DFT results

| Compound | Symmetry | Method | Average volume per atom [A^3/atom] |
|---|---|---|---|
| SrBa | Cmmm, No. 65 | r2SCAN | 61.7 |
| Sc2TaRu5B2 | P4/mbm | r2SCAN | 13.6 |